Computed values

Calculations on RbPtBi (C2/m) with HSE06 yield a theoretical band gap with spin-orbit coupling of 0.00 eV.